## (101) surface of α-cristobalite SiO2 with a single-silanol density of 4.9 nm⁻², Mg atom (in C6H18HfMgN3O; bonded to O and N, and to 2 O of the surface) of the adsorbed product of the step Mg-O-H* + Hf(NMe2)4 → Mg-O-Hf(NMe2)3* + HNMe2 (earlier: MgCp2 binds at O-H and loses Cp as CpH, then H2O replaces the grafted group's Cp with OH, releasing CpH), coverage 0.61 × 10¹⁴ cm⁻²
r2SCAN ΔSCF on r2SCAN+rVV10 geometries results
remark: its lab check passed, but had no case like this; its calibration, in a metal, may not carry over; the product may have lower forms
core-level Mg 2p3/2 binding energy (from the vacuum level of the adsorbate-free surface, calibrated to one measured line): 55.74 eV

## perovskite (SrTiO3)_4 cell with Y occupying 1 and Nb occupying 1 of the Ti positions, most favorable arrangement found, cell and ions relaxed, space group P1, referred to pseudo-cubic axes a ≤ b ≤ c
PBEsol on r2SCAN+rVV10 geometries results
remark: this method missed its lab check
optical permittivity along a: 5.05
optical permittivity along b: 5.06
optical permittivity along c: 5.07

## In-Ga-O in the amorphous phase (In:Ga at. ratio 3:1), In atom (neighbours O at 2.05, 2.13, 2.13, 2.22 and 2.29 Å; nearest metal Ga at 3.27 Å; 2.25 Å from the defect) at an O vacancy (charge +1; the missing O was bonded to 4 In; nearest metals In at 2.2 Å, In at 2.3 Å, In at 2.3 Å, In at 2.4 Å and In at 3.6 Å)
HSE06 on r2SCAN geometries results
remark: a learned potential made the glass; it may ionize in a larger cell; this form is never the stable one in HSE06
net s spin on the atom (in its PAW sphere): 0.021 electrons
net p spin on the atom (in its PAW sphere): 0.014 electrons
net d spin on the atom (in its PAW sphere): 0.006 electrons

## amorphous oxide with a metal composition of In:Ga:Zn = 1:1:2, O atom (neighbours Ga at 1.86 Å (which has 4 O), Zn at 1.91 Å (4 O), In at 2.13 Å (3 O); 3.41 Å from the defect) at an O vacancy (charge 0; the missing O was bonded to 1 In, 1 Ga and 2 Zn; nearest metals In at 1.5 Å, Zn at 2.2 Å, Zn at 2.3 Å, Ga at 2.7 Å and Zn at 3.5 Å)
r2SCAN meta-GGA results
remark: such values missed their lab check; a learned potential made the glass
quadrupole coupling C_Q of ¹⁷O: 4.11 MHz
field-gradient asymmetry η: 0.50

## gaseous TiF2(OH)⁻, singlet, anion of: difluoro(hydroxo)titanium
ωB97X-D3(BJ) results
zero-point energy: 0.413 eV
lowest harmonic wavenumber: 123 cm-1
highest harmonic wavenumber: 3855 cm-1

## CH2CH* dissociation into CH2* and CH* on Mo(110)
harmonic transition-state theory on rev-vdW-DF2 results
remark: this method missed its lab check on barriers; the barrier may be far too high, as the path may not begin at the reactant's lowest pose; only an estimate, as no saddle converged
log10 of the forward rate constant in s⁻¹ (200 °C): 4.0
log10 of the forward rate constant in s⁻¹ (300 °C): 5.7
log10 of the forward rate constant in s⁻¹ (400 °C): 6.8
log10 of the backward rate constant in s⁻¹ (300 °C, per site at unit coverages): 0.6

## single gas-phase pair of neutral K and Cr atoms, lowest-energy state found, ratio of the interatomic potential to the unscreened nuclear repulsion
scalar-relativistic r2SCAN results
remark: not checked against measurements
screening function (0.5 Å apart): 0.0692
screening function (0.6 Å apart): 0.0486
screening function (0.7 Å apart): 0.0326
screening function (0.8 Å apart): 0.0218
screening function (0.9 Å apart): 0.0156
screening function (1 Å apart): 0.0115

## diffusion of the Al vacancy along the Σ5 (310)[001] symmetric tilt grain boundary in CsCl-type RhAl
RPBE results
remark: not checked against measurements
segregation energy from the same defect in bulk RhAl (negative if bound): -0.15 eV

## gas-phase reaction B(tBu)3 → B(tBu)2 + tBu
ωB97M-V//PBE0-D3(BJ) results
remark: not checked against measurements
bond dissociation enthalpy at 298 K: 318.5 kJ/mol
Gibbs energy of reaction at 298 K and 1 bar: 248 kJ/mol
Gibbs energy of reaction at 500 K and 1 bar: 199 kJ/mol
Gibbs energy of reaction at 700 K and 1 bar: 152 kJ/mol

## O dangling bond with a single Al back neighbor near the interface of an amorphous Al2O3 film on monolayer MoS2, 0.3 Å into the amorphous Al2O3 from interface 2, Fermi level at the VBM of monolayer MoS2, against H2 molecules
r2SCAN+rVV10 results
remark: one site in one model; includes a wider rearrangement of the stack; not converged with the cell's size; not checked against measurements
formation energy from the H-passivated site (charge +1): 1.14 eV

## Ru(0001), with a quarter layer of O in hcp hollows (2×2), C atom (in CH3; bonded to 3 H, and to Ru of the surface) of the adsorbed product of the step Pt(MeCp)Me3 → Pt(MeCp)Me2* + Me*, coverage 0.99 per nm²
PBEsol ΔSCF on r2SCAN+rVV10 geometries results
remark: not checked against measurements; the product may have lower forms
core-level C 1s binding-energy shift (relative to C bonded to 3 H and C in gaseous Pt(MeCp)Me3, after adding the adsorbate-free surface's work function): -2.81 eV

## dissociation of adsorbed CHCHCC(C)O into adsorbed CCHCC(C)O and H on Ir(211)
r2SCAN+rVV10//rev-vdW-DF2 results
remark: not checked against measurements
reaction energy (each species adsorbed separately): -0.16 eV

## RP-structured Sr2SnO4, fully relaxed, space group P42/ncm, axes of the ideal Ruddlesden-Popper cell with a ≤ b
PBEsol on r2SCAN+rVV10 geometries results
remark: this method missed its lab check
optical permittivity along a: 3.98
optical permittivity along b: 3.98
optical permittivity along c: 3.99

## hydroxylated monoclinic ZrO2(-111) facet bearing 4.5 bridging OH groups per square nanometer, bis(ethylcyclopentadienyl)ruthenium adsorbed on a full inhibitor layer of trimethoxy(propyl)silane (bound by Si(nPr)(OMe)3 + H* → SiC5H13O2* + CH4O; 2.3 per nm²), less one molecule per cell,, supercell area of 1.33 nm²
transition-state theory on optB88-vdW//r2SCAN+rVV10 results
remark: not checked against measurements; with estimated vibrations
Arrhenius activation energy of molecular desorption (250 °C): 1.33 eV
log10 of the rate constant of molecular desorption in s⁻¹ (150 °C): 2.3
log10 of the rate constant of molecular desorption in s⁻¹ (250 °C): 5.4
log10 of the rate constant of molecular desorption in s⁻¹ (350 °C): 7.4

## an isolated pair of neutral Ne and P atoms, lowest electronic state found, the interaction energy over the bare nuclei's repulsion
scalar-relativistic r2SCAN results
remark: not checked against measurements
screening function (2.4 Å apart): 0.000471
screening function (2.6 Å apart): 0.000251
screening function (2.8 Å apart): 0.000126
screening function (3 Å apart): 5.74e-05

## diamond cubic elemental silicon, boron at an interstitial site (B_i), charge +1, atom: Si with 1 B at 2.02 Å and 6 Si at 2.51 to 2.52 Å, part of the defect
r2SCAN ΔSCF results
remark: such values missed their lab check; one k-point can split like atoms by about 0.3 eV; the frozen core may make Si's shifts 10 to 20% too large
core-level Si 2p binding-energy shift (relative to the perfect crystal): 1.43 eV
initial-state part of the Si 2p shift (relative to the perfect crystal): 1.40 eV
final-state (screening) part of the Si 2p shift (relative to the perfect crystal): 0.03 eV